First-principles data

## dimerized Si0.5Ge0.5(100)-(2×1) with all dimer atoms singly capped by hydrogen, etch step (*Ge)2(*SiH)Ge• + FNO(g) → (*Ge)2(*SiH)GeF + NO(g) (the dangling bond taking F from FNO), periodic slab with a lateral area of 1.22 nm²
r2SCAN+rVV10 results
remark: one random arrangement of the alloy
product Ge-F bond length (new bond): 1.77 angstrom